Calculated properties

1. isolated neutral Ni–Kr atom pair, head-on approach along the lowest potential curve found, at the stated c.m. energy: scalar-relativistic LDA (remark: not checked against measurements) distance of closest approach (at 1000 eV) 0.581 Å, distance of closest approach (at 3000 eV) 0.4036 Å
2. bare amorphous HfO2, ligand transfer O* + NbCl5 → O-NbCl4* + Cl*, which hands Cl to a top Hf atom (originally bonded to 5 O), 1.19 nm² cell: r2SCAN+rVV10 (remark: one patch of a glass that a learned potential made) zero-point correction to the adsorption energy before reaction 0.04 eV, zero-point correction to the reaction energy (from the separated reactants to the product) 0.03 eV
3. 3-layer stack of H-MoTe2 in AbA BcB CaC stacking, stacking sequence read from the bottom up, capital letters denote anions: rev-vdW-DF2 with spin-orbit coupling (remark: not checked against measurements) valence band maximum relative to the vacuum above (at K) -4.956 eV, share of the valence band maximum on layer 1 from the bottom 0.00 %, share of the valence band maximum on layer 2 from the bottom 2 %, share of the valence band maximum on layer 3 from the bottom 98 %, conduction band minimum relative to the vacuum above (at 0.60 of the way from Γ to K) -4.157 eV, share of the conduction band minimum on layer 1 from the bottom 41 %
4. CH3N(CH3)CH2C(CH3)O adsorbed on Al/Ni-terminated NiAl(110): detailed balance with unit sticking on rev-vdW-DF2 (remark: this method missed its lab check on binding energies) log10 of the desorption rate constant in s⁻¹ (200 °C) 4.2, log10 of the desorption rate constant in s⁻¹ (300 °C) 7.0, log10 of the desorption rate constant in s⁻¹ (400 °C) 8.9
5. gas-phase reaction TiCl3(OiPr) → TiCl3 + OiPr: a collision-limit estimate on r2SCAN-D4//PBE0-D3(BJ) (remark: not checked against measurements) log10 of an upper bound on the high-pressure rate constant in s⁻¹ (200 °C) -26.7, log10 of an upper bound on the high-pressure rate constant in s⁻¹ (300 °C) -18.7, log10 of an upper bound on the high-pressure rate constant in s⁻¹ (400 °C) -13.0
6. InGaZnO₄ (amorphous, quench rate = 270 K/ps), H atom (of a hydroxyl; nearest O at 0.967 and 2.42 Å; its O has Zn at 1.95 Å (which has 4 O), Zn at 2.24 Å (5 O), In at 2.25 Å (6 O)) at interstitial H (charge -1; as a hydroxyl; nearest metals Zn at 2.4 Å, Zn at 2.4 Å, In at 2.5 Å, Ga at 2.6 Å and In at 2.6 Å): HSE06 on r2SCAN geometries (remark: such values missed their lab check, which had only other elements; a learned potential made the glass; metals trap two of the electrons, and in HSE06 such forms are almost never as stable as charge +1) quadrupole coupling C_Q of ²H 0.297 MHz, field-gradient asymmetry η 0.02
7. methylated silica glass (SiCOH) with three Si atoms for every two methyl groups (simulation cell Si₂₇C₁₈O₄₅H₅₄), reaction Si-CH3 + H2S → Si-SH + CH4 of one molecule with one Si-CH3 bond, attack on Si bonded to 3 O and 1 C, cleaving one typical 1.85 Å bond to C that carries 3 H and 1 Si, at 108°, 112° and 113° to that bond: PBE0-D3(BJ) on r2SCAN+rVV10 geometries (remark: the glass is a bond-switching model) theoretical gap of the cell at Γ (before the molecule comes) 7.91 eV, theoretical gap of the cell at Γ (with the molecule beside it, before it reacts) 6.75 eV, theoretical gap of the cell at Γ (at the transition state) 5.74 eV, theoretical gap of the cell at Γ (in the product) 6.73 eV
8. AlClI* → AlI* + Cl* on Al/Co-terminated CoAl(110): r2SCAN+rVV10//rev-vdW-DF2 (remark: the same calculation in rev-vdW-DF2 missed its lab check; a bond is so stretched that an adsorbate may be little more than its pieces; the barrier may be far too high, as the path may not begin at the reactant's lowest pose; the slab's lower magnetic state isn't used) activation barrier from the adsorbed reactant 1.08 eV